compound; space group; case; functional; remark; result; experiment
orthorhombic MnZn3SeTe3; Amm2; -; DFT-PBEsol; doubtful; electron effective mass 0.92 electron masses; -
rhombohedral NaLiNb2O6; R3; -; HSE06@PBE; -; calculated band gap 5.1 eV; -
tetragonal LaLuAl2O6; I-42m; -; AM05; -; hole mass (harmonic mean over directions) 1.070 m_e; -
SnSi4; C2; on the lattice of GeSi4; DFT-PBEsol; -; "mean distance to the nearest neighbour 2.329 Å; mean distance from the Sn site to its 4 nearest neighbours 2.505 Å"; -
bixbyite Al2O3; Ia-3; -; MACE-MPA-0 (machine-learned potential); -; formation energy -3.2 eV per atom; Al2O3 (phase not stated): formation enthalpy -1676 kJ/mol (298.15 K)
BaCaTi2O6; P4/mmm; on the lattice of BaSrTi2O6; DFT (LDA); -; calculated band gap 1.7 eV; -
Si2N2O; Imm2; -; DFT-PBEsol; -; formation energy -1.7 eV per atom; Si2N2O (sinoite, Cmc21): formation enthalpy -925 kJ/mol (298.15 K)
monoclinic HfSiO4; P2; -2.25% uniaxial strain along [010]; DFT-r2SCAN; doubtful; hole mass (harmonic mean over directions) 3.303 m_e; -
orthorhombic Ag2MnNiF7; Imma; -; PBE+U; -; volume 14 Å³ per atom; -
rhombohedral Ru4Co; R-3m; +2.4% biaxial strain in the (0001) plane; DFT-PBE; -; strain normal to the (0001) plane -1.145 %; -
RuCoNiAl3; P4mm; -; DFT-PBEsol; doubtful: it includes the strain energy of another functional's geometry; formation energy -0.6 eV per atom; -
Cr3Si-type V3As; -; +1.5% biaxial strain in the (110) plane; DFT-r2SCAN; without LO-TO splitting; highest zone-center phonon 309 cm⁻¹; -